DFT results

[optB86b-vdW] monoclinic AcLaS2Se2Tl2 [#10]: direction-averaged hole mass mh (harmonic mean) = 0.374 m_e
[mBJ] thortveitite-type As2Co2O7 (remark: doubtful): direction-averaged hole mass mh (harmonic mean) = 5.385 m_e
[DFT-HSE06] trigonal O8P2SrTi [#147] (remark: doubtful): direction-averaged hole mass mh (harmonic mean) = 1.851 m_e
[DFT (LDA)] Zr2Pt2GaSb [I-42d]: direction-averaged hole mass mh (harmonic mean) = 0.608 m_e
[TM] rhombohedral In2S3Sb2Se3 [#160]: direction-averaged hole mass mh (harmonic mean) = 0.873 m_e
[GFN1-xTB (tight binding)] tetragonal Cl4Cu2Zn [#111] (remark: doubtful): direction-averaged hole mass mh (harmonic mean) = 5.536 m_e
[DFT (LDA)] orthorhombic Ca2Mg2SSe3 [#38]: direction-averaged hole mass mh (harmonic mean) = 0.383 m_e, highest Γ-point phonon frequency of the simulation cell = 355.4 1/cm
[DFT-r2SCAN] monoclinic Au2ClCs3HRb [#6] (remark: doubtful): direction-averaged hole mass mh (harmonic mean) = 1.181 m_e
[DFT-r2SCAN] In2AlPSb2 [I-4m2]: direction-averaged hole mass mh (harmonic mean) = 0.122 m_e
[r2SCAN+D3(BJ)] trigonal Al4Ga4Se7Te [#156]: direction-averaged hole mass mh (harmonic mean) = 0.285 m_e
[DFT-r2SCAN] rhombohedral CsSScSe [#160] (remark: doubtful): direction-averaged hole mass mh (harmonic mean) = 0.565 m_e
[mTASK] trigonal Ag3Al2GaSe6 [#157]: direction-averaged hole mass mh (harmonic mean) = 0.542 m_e
[v2-sregTM] tetragonal AgAs2Ga3Se2 [#115]: direction-averaged hole mass mh (harmonic mean) = 0.136 m_e
[DFT-PBEsol] orthorhombic GeHfO4 [#20] (remark: doubtful): direction-averaged hole mass mh (harmonic mean) = 2.687 m_e
[rev-vdW-DF2] trigonal GeTe2Zn [#156]: direction-averaged hole mass mh (harmonic mean) = 0.407 m_e, modulus of rigidity (Hill average) = 21.95 GPa, aggregate Young's modulus Y (VRH) = 56.05 GPa, elastic tensor component C11 = 80.66 GPa, elastic tensor component C12 = 26.34 GPa
[DFT-r2SCAN] monoclinic CdPSb [#5]: direction-averaged hole mass mh (harmonic mean) = 0.188 m_e